Calculated properties

1. Si vacancy near the interface of SiO2 on the (1-100) face of 4H-SiC, in 4H-SiC, 1.9 Å from interface 1, site coordinated by 4 C: TASK (remark: one site in one model; one charge is only metastable; the same calculation in HSE06 missed its lab check) transition level above valence band of 4H-SiC (-3/-4) 3.33 eV
2. dissociation of adsorbed NH3 into adsorbed NH2 and H on CO-precovered Ru(0001) (9.8 CO per nm²), A = 1.02 nm²: harmonic transition-state theory on rev-vdW-DF2 (remark: this method missed its lab check on clean surfaces' barriers; any barrier to entering the layer is left out) log10 of the reaction probability per collision from the gas (300 °C, if the layer doesn't block it) -2.2
3. hydrogen-terminated GaN(000-1) surface, reaction AlCH3(g) + H* → AlH(CH3)* (insertion in a surface bond) at a surface N atom, fractional H surface coverage 0.75, slab supercell with 1.05 nm² surface area per side: r2SCAN+rVV10 Al-N distance at the transition state (a bond that the reaction forms) 3.12 Å, Al-H distance at the transition state (a bond that the reaction forms) 1.89 Å, N-H distance at the transition state (a bond that the reaction breaks) 1.49 Å, lower bound on the transition state's imaginary frequency 1277 cm-1
4. wurtzite AlN in P63mc, Mg on Al's site next to a vacancy of Al, net spin 2 μB at charge +2 and 1 μB at charge +1, in a metastable form at charge +1: HISS (remark: the same atoms are lower as another defect; one charge is never the lowest (negative U); such values missed their lab check) effective phonon energy (charge +2, along the +2/+1 configuration coordinate) 65 meV, relaxation energy (charge +1, from the geometry of charge +2) 0.89 eV, Huang Rhys factor (charge +1, from the geometry of charge +2) 12, effective phonon energy (charge +1, along the +2/+1 configuration coordinate) 69 meV, emission width at 0 K (electron capture at charge +2) 0.61 eV
5. the aqueous oxidation of the Ge-Si bond of GeH(OH)2-SiH3 (a cluster model of SiGe) by H2O2 with NH3, 3 further explicit waters, etchant at 1 mol/L, its parts already together, multistep oxidation: ωB97M-V/C-PCM//B3LYP-D4 (remark: this method missed its lab check; the change with temperature is unreliable; ωB97M-V's barriers for Ge and SiGe are far above those from measured etch rates) log10 of the Eyring rate per bond in s⁻¹ (80 °C, 1 mol/L of preassociated etchant) 3.8
6. α-cristobalite SiO2(101) with 4.9 single silanols per nm², reaction O-Ni(acac)* + N2H4 → O-Ni(NHNH2)* + Hacac (co-reactant's ligand exchange; following O-H* + Ni(acac)2 → O-Ni(acac)* + Hacac; the grafted Ni is bonded to one O and one OH of the surface), 1.63 nm² cell: transition-state theory on HSE06-D3(BJ)//r2SCAN+rVV10 (remark: r2SCAN+rVV10 missed its lab check on barriers; a spin crossing wasn't calculated; the products lie above the transition state) log10 of the rate constant of crossing the barrier in s⁻¹ (from the adsorbed state, 300 °C) 4.2, log10 of the rate constant of crossing the barrier in s⁻¹ (from the adsorbed state, 400 °C) 5.6
7. clean β-Si3N4(0001) surface, F atom (bonded to Si; the lower in binding energy of 2 such) of intact adsorbed SiF4, θ = 0.67 nm⁻²: HSE06 ΔSCF on r2SCAN+rVV10 geometries (remark: not checked against measurements; the surface is metastable, as it has a lower form; partly dissociated, with a bond stretched by over 18%; at best metastable, as a reacted form is lower) core-level F 1s binding-energy shift (relative to F bonded to Si in gaseous SiF4) -1.60 eV
8. H-covered buckled-dimer Si0.5Ge0.5(100)-p(2×2) (4.9 H per nm², starting from the bare surface), removal of one surface atom as SiH4(g), cell area 1.23 nm²: HSE06//r2SCAN+rVV10 (remark: not checked against measurements; an upper bound; one random arrangement of the alloy) removal energy (at the easiest site found, with any ligands taken from the surface) 4.13 eV
9. ferroelectric LiTaO3 in R3c, Bi on Li's site: DFT (r2SCAN) distance from the Bi atom to its nearest neighbour, O (charge +4) 2.07 Å, displacement of the Bi atom from the lattice site (charge +4) 0.01 Å, distance from the Bi atom to its nearest neighbour, O (charge +2) 2.24 Å, displacement of the Bi atom from the lattice site (charge +2) 0.31 Å
10. InGaZnO4 quenched into the amorphous state at 3 K ps⁻¹, Ga atom (neighbours O at 1.80 and 1.85 Å; H at 1.68 Å; nearest metal Zn at 2.77 Å; 1.66 Å from the defect) with the most spin in its sphere at an O vacancy holding one H (charge 0; as H on metal; the missing O was bonded to 2 In and 1 Ga; nearest metals Ga at 1.7 Å, In at 2.0 Å, In at 2.4 Å, Ga at 3.3 Å and Zn at 3.4 Å): LAK on r2SCAN geometries (remark: a learned potential made the glass; it may ionize in a larger cell; this form is never the stable one in HSE06) net s spin on the atom (in its PAW sphere) 0.110 electrons, net p spin on the atom (in its PAW sphere) 0.109 electrons, net d spin on the atom (in its PAW sphere) 0.008 electrons
11. an α-In2Se3-type monolayer of Ga2S3, in a form with both metals fourfold, on its own relaxed lattice: r2SCAN+rVV10 (remark: not checked against measurements) energy relative to the polar form 80.46 meV per 5-atom cell
12. product complex of the gas-phase protolysis NiCp(NO) + HCOOH → Ni(HCOO)(NO) + CpH, singlet state: PW6B95-D3(BJ)//ωB97X-D3(BJ) (remark: not checked against measurements; spin-contaminated) enthalpy at 298 K relative to the separated reactants 16.1 kJ/mol
13. Si (silicon) in No. 227, Be_Si at a 60-degree perfect dislocation, Burgers vector 1/2⟨110⟩, line along ⟨110⟩, glide plane (111), core structure: glide set, with a 5/7 ring and its core atoms paired along the line, one defect per 15.4 Å of line: HSE06 on r2SCAN geometries (remark: not checked against measurements) most stable charge state (at the core, Fermi level at mid-gap) 0.00 e, most stable charge state (in the bulk, Fermi level at mid-gap) -2 e, transition level above the bulk valence band (0/-1, in the bulk) 0.12 eV, transition level above the bulk valence band (-1/-2, in the bulk) 0.40 eV
14. bare NiSi(010), in the setting Pnma, whose b is the shortest axis, N atom (bonded to 2 C and Ta, and to Si of the surface) of intact adsorbed Ta(NMe2)5, coverage 0.44 per nm²: RPBE ΔSCF on r2SCAN+rVV10 geometries (remark: its lab check passed, but had no case like this; the thin slab distorts; the surface is metastable, as it has a lower form; at best metastable, as a reacted form is lower) core-level N 1s binding energy (from the Fermi level, calibrated to one measured line) 399.94 eV
15. substrate-free ZrO2 film 6 cation layers thick, cut parallel to the (101) plane of the tetragonal P42/nmc crystal, indexed on a 3.6 × 3.6 × 5.2 Å cell, bare, doped with 1 Al for Zr and 1 F for O per 45 Å² cell, dopants in the middle layers: r2SCAN+rVV10 (remark: not checked against measurements; the k-mesh can miss a band edge) ionisation energy (face with the higher vacuum level) 7.14 eV, ionisation energy (face with the lower vacuum level) 7.11 eV, electron affinity (face with the higher vacuum level) 2.91 eV, electron affinity (face with the lower vacuum level) 2.87 eV, computed band gap (counting any surface states) 4.2 eV
16. monoclinic hafnia in No. 14, N_O–Ca_Hf center, charge +2, spin 1/2, on the O site with 3 Hf at a mean 2.08 Å, about C1 symmetry, nucleus: Hf with 7 O at 2.05 to 2.22 Å and 1 N at 2.60 Å, 2.6 Å from the atom with the most spin: DD-PBE0 on HSE06 geometries (remark: the isotropic part lacks core polarization) isotropic ¹⁷⁷Hf hyperfine coupling a -2.60 MHz, axial ¹⁷⁷Hf hyperfine coupling b (A∥ = a + 2b) 1.98 MHz
17. gaseous i-C3F7CN, name: heptafluoroisobutyronitrile: binary-encounter-Bethe (BEB) theory on G0W0 levels//ωB97X-D3(BJ) (remark: not checked against measurements) electron-impact ionization rate coefficient (Maxwellian electrons, kT = 2 eV) 3.3e-17 m³/s, electron-impact ionization rate coefficient (Maxwellian electrons, kT = 3 eV) 5.6e-16 m³/s, electron-impact ionization rate coefficient (Maxwellian electrons, kT = 5 eV) 6.7e-15 m³/s, electron-impact ionization rate coefficient (Maxwellian electrons, kT = 10 eV) 5.7e-14 m³/s
18. otherwise H-terminated Ge(110), reaction SiH2CH3* + H* → SiH2* + CH4(g) (elimination from an adsorbed fragment; the group's CH3 leaves with the other site's H) at two bonded surface atoms (Ge-SiH2CH3 and Ge-H), surface supercell of 1.36 nm²: r2SCAN+rVV10 (remark: not checked against measurements) reaction energy (to the separated products, at the best site found) 1.33 eV
19. a-In-Ga-O (cation ratio In:Ga = 1:5), O atom (neighbours Ga at 1.85 Å (which has 4 O), Ga at 1.86 Å (4 O), In at 2.16 Å (5 O)), quenched, defect-free, sample ID 2, 1 eV broadening applied, energy calibrant: measured ZnO peak: r2SCAN with a full core hole (remark: not checked against measurements; a learned potential made the glass) peak cross-section of the O K-edge absorption (1st of 4 peaks) 1.19 Mb, peak cross-section of the O K-edge absorption (2nd of 4 peaks) 0.92 Mb, peak cross-section of the O K-edge absorption (3rd of 4 peaks) 0.59 Mb, peak cross-section of the O K-edge absorption (4th of 4 peaks) 0.36 Mb
20. zircon-type ZrSiO4, Ru_Si center: DFT (r2SCAN) distance from the Ru atom to its nearest neighbour, O (charge -3) 1.97 Å, displacement of the Ru atom from the lattice site (charge -3) 0.93 Å, distance from the Ru atom to its nearest neighbour, O (charge -4) 1.98 Å, displacement of the Ru atom from the lattice site (charge -4) 0.99 Å
21. Al(N(CH3)2)3 adsorbed on Al-terminated RuAl(100) precovered with 1.9 tmm per nm², 1.61 nm² cell, tmm: trimethylenemethane: rev-vdW-DF2 net Bader charge on the adsorbate -0.44 e, work function change on adsorption -0.29 eV, highest harmonic wavenumber of the adsorbate 3087 cm-1
22. a-In-Zn-O (cation ratio In:Zn = 1:1), In atom (bonded to 6 O at 2.10 to 2.32 Å), pristine structure from quench run 7: LAK on r2SCAN geometries (remark: such values missed their lab check, which had only other elements; a learned potential made the glass) quadrupole coupling C_Q of ¹¹⁵In -175 MHz
23. bilayer of PtSSe (S-Pt-Se from the bottom) sliding from AbC AcB to AbC BaC stacking, sites labeled bottom to top, uppercase for anions and lowercase for cations: DFT (LDA) (remark: not checked against measurements; the LDA lacks long-range dispersion) interlayer binding energy (in AbC BaC stacking) 16.90 meV/Å²
24. aqueous cleavage of the Si-Si bond of SiH(OH)-Si on an edge of a ten-atom cage cut from silicon and capped with H, as on a (100) face (a cluster model of silicon) by acid hydrolysis with H3O⁺, 3 additional explicit waters, etchant concentration 1 mol/L, direct mechanism with no adduct formation, alternative to the lowest-energy path located: PBE0-D3(BJ)/SMD//B3LYP-D4 (remark: this method missed its lab check; probably too high, as the hydronium must stay beside the bond) Gibbs energy barrier at 25 °C (largest rise from the reactants or any minimum reached first) 141.3 kJ/mol
25. adsorbed CH3CH(CH3)OH → adsorbed CH3CH(CH2)OH + adsorbed H on Rh(111) bearing 2.5 Me-amd ligands per nm², 1.57 nm² cell, Me-amd: N,N'-dimethylacetamidinate: harmonic transition-state theory on r2SCAN+rVV10//rev-vdW-DF2 (remark: the same calculation in rev-vdW-DF2 missed its lab check on clean surfaces' barriers; the slab's lower magnetic state isn't used; may be too fast, as any rise to the separated fragments isn't counted) log10 of the forward rate constant in s⁻¹ (200 °C) 6.1, log10 of the forward rate constant in s⁻¹ (300 °C) 7.1, log10 of the forward rate constant in s⁻¹ (400 °C) 7.8
26. a-InGaZnO (In:Ga:Zn = 1:4:1), Ga atom (bonded to 4 O; 2.64 Å from the defect) at interstitial H (charge -1; as H on metal; nearest metals Ga at 1.7 Å, Ga at 1.8 Å, Ga at 2.6 Å, Zn at 2.7 Å and In at 3.1 Å): DFT (r2SCAN) (remark: such values missed their lab check; a learned potential made the glass; usually not the lowest form at this charge) quadrupole coupling C_Q of ⁷¹Ga 11.8 MHz, field-gradient asymmetry η 0.84
27. an O vacancy with added N near the interface of amorphous Al2O3 on bixbyite In2O3(001), 1.2 Å into the amorphous Al2O3 from interface 1: TASK (remark: one site in one model; the passivant doesn't stay bonded at the defect; includes a wider rearrangement of the stack; the same calculation in HSE06 missed its lab check) transition level above valence band of bixbyite In2O3 (+5/+4) 0.56 eV
28. the reaction AlH(N(CH3)3)* → Al(N(CH3)3)* + H* on Al/Cu-terminated η2-CuAl(001) (axes b < c < a): RPBE//rev-vdW-DF2 activation barrier from the adsorbed reactant 0.62 eV
29. wurtzite beryllium oxide, Pd_i center: DFT (r2SCAN) (remark: the spin is unsure; a lower state may be missing) unpaired electrons (charge +4) 0.0, unpaired electrons (charge +3) 1, unpaired electrons (charge +2) 0.0, unpaired electrons (charge +1) 1, unpaired electrons (charge 0) 0.0, unpaired electrons (charge -2) 0.0
30. reactant-complex minimum on the gas-phase potential energy surface for the protolysis TaBr5 + HN(CH3)2 → Ta(N(CH3)2)Br4 + HBr, singlet state: ωB97X-D3(BJ) Ta-Br distance (bond that the reaction breaks) 2.49 Å, Ta-Br Mayer bond order (bond that the reaction breaks) 1.09, H-N distance (bond that the reaction breaks) 1.02 Å, H-N Mayer bond order (bond that the reaction breaks) 0.94, Ta-N distance (bond that the reaction forms) 2.37 Å, Ta-N Mayer bond order (bond that the reaction forms) 0.41
31. amorphous In-Zn oxide (In:Zn = 2:1), In atom (neighbours O at 2.12, 2.12, 2.16, 2.17, 2.18 and 2.26 Å; nearest metal In at 3.10 Å), defect-free, quenched sample 4: DFT (r2SCAN) (remark: not checked against measurements; a learned potential made the glass) initial-state In 1s binding-energy shift (relative to its element's mean in the defect-free film) -0.36 eV
32. cubic indium(III) oxide, H_i–C_O center, charge 0, spin 1/2, about C1 symmetry, nucleus: C with 1 H at 1.10 Å and 4 In at 2.16 to 2.48 Å, part of the defect and with the most spin: DD-PBE0 on HSE06 geometries (remark: this charge is never the stable one) isotropic ¹³C hyperfine coupling a 57.5 MHz, axial ¹³C hyperfine coupling b (A∥ = a + 2b) 59.6 MHz, net spin on the atom (in its Voronoi cell) 0.649 electrons